Calculated properties

[RPBE//rev-vdW-DF2] Si2Cl6 adsorbed on Si-terminated IrSi(011) (axes b < a < c) precovered with 19.1 Ir per nm², 1.57 nm² cell (remark: the same calculation in rev-vdW-DF2 missed its lab check on clean surfaces; the surface itself rearranges; it binds differently on the clean surface): adsorption energy difference from the bare surface (positive if weaker) = 0.22 eV
[RPBE on r2SCAN geometries] an extra Ag atom in amorphous Ru46W28N26, relaxed from the largest voids, mean over sites (remark: not checked against measurements; a learned potential made the glass; the glass settled further at some sites): solution energy referenced to bulk Ag = 1.30 eV
[HSE06] HZO (HfZrO₄) (space group Pc, monoclinic), (Si(Hf) + C(O)) complex, polar orthorhombic phase, Hf and Zr in alternate (001) planes, charge +1, spin 1/2, on the O site with 2 Hf and 1 Zr at a mean 2.11 Å, about C1 symmetry, nucleus: O with 1 Si at 1.66 Å and 2 Zr at 2.10 to 2.20 Å, 2.76 Å from the atom with the most spin: principal component of A(¹⁷O) with the smallest absolute value = -7.90 MHz, ¹⁷O A-tensor eigenvalue of intermediate magnitude = -8.01 MHz, ¹⁷O principal hyperfine coupling constant (largest in magnitude) = -20.5 MHz, core-polarization contribution to the ¹⁷O isotropic hyperfine coupling constant = 3.06 MHz
[r²SCAN] an O vacancy near the interface of HfSiO4 on Si(001), 7.4 Å into the amorphous HfSiO4 from interface 2, the lower (001) face of Si against HfSiO4, at a site bonded to 1 Hf + 1 Si, Fermi level at the VBM of Si, against O2 molecules (remark: one site in one model; not checked against measurements): formation energy, charge state +1 = 6.37 eV, formation energy, charge state 0 = 6.28 eV
[RPBE//r2SCAN+rVV10] clean Si(001)-2×1, calculated in a cell of four dimers, neutral C atom on Si's site, 1.18 nm² cell (remark: r2SCAN+rVV10 missed its lab check): segregation energy L9 → L2, negative if segregation is favoured = -0.24 eV
[r2SCAN+rVV10//rev-vdW-DF2] the reaction MoCl4* → MoCl3* + Cl* on Si-terminated tetragonal MoSi2(112) precovered with 8.1 Cl per nm², 1.24 nm² cell (remark: the same calculation in rev-vdW-DF2 missed its lab check on clean surfaces' barriers; the surface itself rearranges; the layer has a lower arrangement that the search missed; may include a further rebuilding of the surface; no saddle, and the path may rise further): top of the proposed energy profile, referenced to the adsorbed reactant = 2.09 eV
[LAK on r2SCAN geometries] Ca-substituted InAs (F-43m, In-site dopant fraction 6.25%, dopant concentration 1.1×10²¹ cm⁻³), periodic array of neutral dopants, at the undoped r2SCAN+rVV10 lattice, no spin-orbit coupling (remark: the same calculation in HSE06 missed its lab check): computed carrier-induced bandgap shift at matched hole density (undoped host, uniform neutralising background) = 0.009 eV, optical gap widening in a charged cell of the undoped host with as many holes and a uniform negative background = 0.541 eV, m*h,opt of the undoped host at matched carrier density with jellium compensation = 0.521 m₀, unscreened intraband plasma energy ħω_p of the undoped host cell charged with an equal number of holes in jellium = 1.72 eV
[ωB97X-D3(BJ)] the transition state of the gas-phase ligand exchange Ni(CH2CHCH2)Cp + GeH4 → NiHCp + GeH3CH2CHCH2, triplet path: imaginary frequency ν‡ (absolute value) = 164 cm⁻¹, Ni–Ge distance for the extra bond between the two reactants = 2.55 Å, MBO of the extra Ni–Ge bond between the two reactants = 0.34, sum of Hirshfeld charges on the atoms of the first reactant = 0.11 e, sum of atomic spin populations over the first reactant = 1.87
[rev-vdW-DF2] reaction cyclo[C(CH₂CH₃)CH₂CH₂CHCH]* → EtCpH* + H* on Ir(100), EtCpH: 1-ethylcyclopentadiene (remark: not checked against measurements): ΔE_rxn (species adsorbed separately) = -0.87 eV
[r2SCAN+rVV10] (100)-oriented t-HfO₂ (P42/nmc) between two iridium (110) electrodes shorted together, 8 cation planes thick, clamped to the polar phase's lattice, pseudocubic indices, fourfold axis in the plane along the polar phase's long axis, fcc Ir strained to fit the film, abrupt single-domain model, at the narrower of its two interfaces (remark: not checked against measurements; the film reconstructed here): areal density of O(film)–Ir(electrode) contacts = 7.6 per nm², minimum d(O–Ir) across the interface (film O, electrode Ir) = 2.00 Å, average O(film)–Ir(electrode) bond length = 2.04 Å, areal density of Hf(film)–Ir(electrode) contacts = 15.3 per nm², minimum d(Hf–Ir) across the interface (film Hf, electrode Ir) = 2.77 Å, average Hf(film)–Ir(electrode) bond length = 3.15 Å
[rev-vdW-DF2] α-quartz SiO2(0001) with 9.7 geminal silanols per nm², ordered monolayer of the silanetriol C7H10O3Si (O-H* + R-Si(OH)3 → O-Si(OH)2R* + H2O, R = benzyl), 4.87 molecules per nm², 2 per cell (remark: this kind of calculation missed its lab check; such changes were mostly too negative; the silanes aren't cross-linked; includes a rearrangement of the surface): change in work function after coating, taken as the vacuum-level step with band bending neglected = -0.39 eV
[LAK on r2SCAN geometries] amorphous 5:1:3 indium-gallium-zinc oxide, O atom (bonded to 3 In and 1 Zn; to 4 In without the defect; 3.66 Å from the defect) at interstitial H (charge +1; as a hydroxyl; nearest metals Zn at 2.6 Å, In at 2.6 Å, In at 2.7 Å, In at 2.7 Å and In at 2.8 Å) (remark: such values missed their lab check; a learned potential made the glass; the sign means little, as η is near 1): ¹⁷O QCC (C_Q) = 2.38 MHz
[r²SCAN] In-Ga-O in the amorphous phase (In:Ga at. ratio 3:1), O atom (bonded to 3 In and 1 Ga; 3.87 Å from the defect) at interstitial H (charge -1; as a hydroxyl; nearest metals In at 2.6 Å, In at 2.6 Å, In at 2.9 Å, In at 3.2 Å and In at 3.5 Å) (remark: not checked against measurements; a learned potential made the glass; metals trap two of the electrons, and in HSE06 such forms are almost never as stable as charge +1; without the cell's charged background, about 0.2 eV higher per unit of positive charge; with the core hole its sign may differ): initial-state chemical shift of the O 1s binding energy from its mean in the defect-free film = -0.08 eV, initial-state contribution to the O 1s binding energy shift, referenced to the same atom with no defect present = 0.03 eV
[r²SCAN] In-Zn-O in the amorphous phase (In:Zn at. ratio 1:3), In atom (with a share of the trapped electrons; neighbours O at 2.13, 2.20, 2.22 and 2.29 Å; nearest metal In at 2.85 Å; 2.49 Å from the defect) at interstitial H (charge -1; as a hydroxyl; nearest metals Zn at 2.5 Å, In at 2.5 Å, Zn at 2.6 Å, In at 2.7 Å and Zn at 2.7 Å) (remark: such values missed their lab check, which had only other elements; a learned potential made the glass; it may ionize in a larger cell; metals trap two of the electrons, and in HSE06 such forms are almost never as stable as charge +1; the sign means little, as η is near 1): C_Q(¹¹⁵In) = -203 MHz, EFG asymmetry parameter η = 0.94
[r²SCAN] self-trapped holes (a peroxide at charge +2) in amorphous Ga-Zn oxide (Ga:Zn = 1:2), on atoms within a few Å of an O site at the top of the valence band, originally bonded to Zn at 1.94 Å, Zn at 1.95 Å, Zn at 1.99 Å, Zn at 2.04 Å (remark: a learned potential made the glass; not checked against measurements, and a related check on crystals missed; one site in one model; the holes would rather be in the valence band): Ec − ε(2+/0) = 2.05 eV, ε(2+/0) − Ev = -0.50 eV
[r²SCAN] nickel monoaluminide (NiAl) (space group Pm3̄m, cubic), Os(Al), rich limits set by the pure elements or spontaneous vacancies, ignoring other compounds (remark: not checked against measurements): dissolution energy of Os from bulk Os (Ni-rich) = 1.33 eV, dissolution energy of Os from bulk Os (Al-rich) = 2.38 eV
[r2SCAN+rVV10] rock-salt PbSe (space group Fm-3m), Cl on Se's site: QTAIM charge of the Cl atom with the defect in the +1 charge state = -0.73 e
[rev-vdW-DF2] reaction Al(CH3CH(CH2)CH3)3F* + ZrF3* → Al(CH3CH(CH2)CH3)2F* + Zr(CH3CH(CH2)CH3)F3* on Al-terminated D023-ZrAl3(110) (remark: this method puts whole depositions too far uphill): ΔE_rxn (species adsorbed separately) = -0.84 eV
[DD-RSH-CAM + a hydrogenic model with r2SCAN's band mass] rutile germanium oxide (space group P4₂/mnm, tetragonal), Kᵢ (remark: a lower state may be missing; the host's gap may be too wide; this method missed its lab check): ε(1+/0) − Ev = 5.17 eV, Ec − ε(1+/0) = 0.02 eV
[ωB97M-V/SMD//B3LYP-D4] aqueous-phase attack of the HF₂⁻ ion that cleaves the Si–N bond of Si(NH₂)₂(OH)-NHSiH₃ (a cluster representing silicon nitride), no further explicit waters, etchant at 1 mol/L, associative path (remark: this method missed its lab check; the change with temperature is unreliable; probably overstates the barrier, as another protonated group would leave first; with so few waters the barrier may be far off; ωB97M-V's Si-N barriers are far below those from measured etch rates): free energy of activation ΔG_act (80 °C, max. rise from reactants or any prior minimum) = 70.1 kJ mol⁻¹, decadic logarithm of the Eyring–Polanyi rate per bond in s⁻¹ at 80 °C with etchant at 1 mol dm⁻³ = 2.5
[PBEsol] bare monoclinic ZrO₂ (1̄11) slab, band of the C-H stretch of CH3 bonded to N (the higher in wavenumber of 2 such; one mode per cell) at the reacting site after the step SiMe3(NMe2) → SiMe3* + NMe2*, 1.3 nm² cell (remark: not checked against measurements; the product may have lower forms): infrared intensity I⊥ (per cell, field perpendicular to the surface plane) = 9.5 km/mol
[HISS] diamond-cubic Ge (space group Fd-3m), B on Ge's site next to N on Ge's site, net spin 2 μB at charge -2 and 1 μB at charge -3 (remark: one charge is never the lowest (negative U); the spin is unsure; it has rearranged away from the named sites; the pair isn't bound at some charges): total mass-weighted distortion ΔQ (-2/-3) = 2.46 amu^½ Å, largest shift in atomic position between the relaxed -2 and -3 charge states = 0.32 Å
[r2SCAN ΔSCF on r2SCAN+rVV10 geometries] hydroxylated monoclinic HfO2(-111), with 2.3 terminal OH and 2.3 bridging OH per nm², surface Hf atom (bonded to 6 O, and to O of the adsorbate; 1.8 Å below the adsorbate-free surface's top heavy atom; one of 2 alike) beside the adsorbed product of the step O-Hf(OtBu)3* + H2O → O-Hf(OH)(OtBu)2* + tBuOH (earlier: Hf(OtBu)4 binds at O-H and loses OtBu as tBuOH), coverage 0.76 per nm² (remark: its lab check passed, but had no case like this; the product may have lower forms; less sure for a transition metal in a compound): XPS chemical shift of Hf 4f7/2 from the substrate component = 0.17 eV, initial-state contribution to the Hf 4f7/2 core-level shift relative to the substrate peak = 0.09 eV, final-state contribution to the Hf 4f7/2 core-level shift relative to the substrate peak = 0.08 eV
[r²SCAN] amorphous In-Zn oxide (In:Zn = 1:5), O atom (bonded to 4 Zn; 3.12 Å from the defect) at an O vacancy holding one H (charge +1; as H on metal; the missing O was bonded to 2 In and 2 Zn; nearest metals Zn at 2.0 Å, In at 2.2 Å, Zn at 2.3 Å, In at 2.4 Å and In at 2.8 Å) (remark: such values missed their lab check; a learned potential made the glass; the sign means little, as η is near 1): ¹⁷O QCC (C_Q) = -3.02 MHz, EFG asymmetry parameter η = 0.96